Within HSE06 on r2SCAN geometries, a Zn atom (with a share of the trapped electrons; neighbours O at 1.91 and 1.93 Å; nearest metal In at 2.62 Å; 4.95 Å from the defect) at interstitial H (charge -1; as a hydroxyl; nearest metals In at 2.6 Å, Zn at 2.6 Å, Ga at 2.7 Å, Ga at 2.8 Å and In at 3.0 Å) in InGaZnO4 with an amorphous structure (remark: such values missed their lab check; a learned potential made the glass; metals trap two of the electrons, and in HSE06 such forms are almost never as stable as charge +1; includes a lasting rearrangement of the glass) is found to have a C_Q(⁶⁷Zn) of 41.6 MHz and an electric field gradient asymmetry parameter of 0.16.